Simulation summary

rhombohedral PtAuBi2 (R-3m), neutral missing Bi atom (VBi), 28-atom cell, from the pure elements | MACE-MPA-0 (machine-learned potential) | defect formation energy 0.75 eV
Co2Pt2Ni3 (C2/m), (100) surface, 4.0 Å film | DFT-PBEsol | net moment 1.03 μB per atom
tetragonal InGa4As2Sb3 (I-4m2), Te-for-Sb substitution (TeSb) (next to 4 Ga), 1 in 15 | PET-OMat-S (machine-learned potential) | substitution energy -0.24 eV
monoclinic Ca3Pt4Ga2 (C2/m), (001) face, 16.9 Å film | HSEsol | computed band gap 0.00 eV
hexagonal Mg2CuAl (P63/mmc) | vdW-DF (remark: doubtful: it includes the strain energy of another functional's geometry) | energy of formation -0.10 eV per atom
monoclinic Bi2In2Sb2Te9 (Cm), sheet, 1 layer | MS1 (remark: doubtful: it includes the strain energy of another functional's geometry) | energy of formation -0.17 eV per atom
tetragonal Y2MnCuC (P4/mmm) | r²SCAN+rVV10 (remark: not the ground state) | density of states within about 0.4 eV of the Fermi level 0.545 states/eV per atom | spin polarisation near the Fermi level -10.58 % | largest spin moment on one atom 3.040 μB
tetragonal Nb2Ru3Al (P4/mmm), (110) face, 8.8 Å film | hybrid DFT (HSE06) | work function 4.50 eV
CuFeI4 (C2) | r²SCAN+rVV10 | largest spin moment on one atom 3.715 μB
tetragonal NdSbTe (P4/nmm), (001) face, 9.2 Å film | r²SCAN+SOC (remark: doubtful: it includes the strain energy of another functional's geometry) | surface energy -0.01 J/m²
cubic PdCu4Sb (F-43m), Co-for-Cu substitution (CoCu), 1 in 16 | hybrid DFT (HSE06) (remark: doubtful: the cell isn't fully relaxed) | density of states within about 0.4 eV of the Fermi level 0.329 states/eV per atom | spin polarisation near the Fermi level -0.45 % | net spin moment of the cell 2.239 μB | largest spin moment on one atom 2.249 μB
monoclinic MgGaAs (C2), (100) face, 14.8 Å film | DFT (LDA) | electron affinity 4.47 eV
CaMgSbI, Ag-for-Ca substitution (AgCa) in a sheet, 1 in 8 | DFT (LDA) | computed widest gap near the Fermi level 0.977 eV | computed gap between filled and empty levels 0.000 eV
tetragonal CeS2 (P4/nmm), (100) face, 12.0 Å film | BEEF-vdW | computed band gap 0.17 eV
cubic Au3NbTe4 (P-43m), Cd-for-Au substitution (CdAu), 1 in 12 | DFT-PBEsol | substitution energy 0.64 eV
monoclinic Zr8C4O3 (C2/m), neutral missing Zr atom (VZr) (next to 3 C and 2 O), 30-atom cell | HISS | density of states within about 0.4 eV of the Fermi level 0.231 states/eV per atom
rhombohedral Hf4CrN5 (R-3m), neutral missing N atom (VN) (site 1 of 3), 40-atom cell, from the pure elements | DFT-PBEsol | defect formation energy 3.21 eV
Ag3Cu (P-6m2) | PET-OMAD-S (machine-learned potential) | volume 15.4 Å³ per atom
tetragonal Zn4S2SeTe (I-4) | HISS | computed widest gap near the Fermi level 2.916 eV | computed gap between filled and empty levels 2.916 eV
tetragonal LaSnBi2 (P4/mmm), neutral Bi-on-Sn antisite defect (BiSn), 32-atom cell, from the pure elements | hybrid DFT (HSE06) (remark: doubtful: it includes the strain energy of another functional's geometry) | defect formation energy -0.18 eV
trigonal HfTi7Al2N6 (P3m1), B-for-N substitution (BN) (site 1 of 6), 5.56% B | r²SCAN+rVV10 | computed gap between filled and empty levels 0.000 eV
orthorhombic LaGaO3, Al-for-Ga substitution (AlGa), 25% Al | hybrid DFT (HSE06) | lattice constant a 5.455 Å | lattice constant b 7.724 Å | lattice constant c 5.479 Å | mean distance from the doped site to its 6 nearest neighbours 1.918 Å | change in volume per atom -2.144 %
tetragonal HfTi5C3N3 (P4mm), neutral C-on-N antisite defect (CN) (site 3 of 3), 48-atom cell, from the pure elements | r²SCAN+SOC | defect formation energy 1.57 eV
orthorhombic Ca3SiO (Imma), Pt-for-Ca substitution (PtCa) (11-fold site), 1 in 18 | hybrid DFT (HSE06) (remark: doubtful: it includes the strain energy of another functional's geometry) | substitution energy 1.40 eV